| Compound | System | Theory | Remark | Result |
|---|---|---|---|---|
| Si(100)-(2×1), with one H on each dimer atom | etch step (*Si)SiH3 + *Si-H → *Si-*Si + SiH4(g), where the two that stay were already bonded before the step (SiH4 leaving, with a neighbour's H; once the site has reacted with 2 H2), 1.18 nm² cell | transition-state theory on HSE06-D3(BJ)//r2SCAN+rVV10 | r2SCAN+rVV10 missed its lab check on barriers; a lower path may exist | lg(k/s⁻¹) for passage over the barrier at 25 °C -20.1; lg(k/s⁻¹) for passage over the barrier at 250 °C -5.7; lg(k/s⁻¹) for passage over the barrier at 600 °C 2.0 |
| amorphous HfO2 with 6.7 OH per nm² | reaction C3H7Cl2Si* + H* → C3H8 + Cl2Si* at a full inhibitor layer of trichloro(propyl)silane (bound by Si(nPr)Cl3 + H* → SiC3H7Cl2* + HCl; 2.5 per nm²), 1.19 nm² cell | transition-state theory on HSE06-D3(BJ)//r2SCAN+rVV10 | r2SCAN+rVV10 missed its lab check on layers' densities and losses; a lower path may exist; one patch of a glass that a learned potential made; the loss may only thin the layer; with estimated vibrations | log10 of the net turnover frequency in s⁻¹ at 150 °C, neglecting competing reactions -16.6; log10 of the net turnover frequency in s⁻¹ at 250 °C, neglecting competing reactions -11.0; log10 of the net turnover frequency in s⁻¹ at 350 °C, neglecting competing reactions -7.2; log10 of the net turnover frequency in s⁻¹ at 450 °C, neglecting competing reactions -4.5 |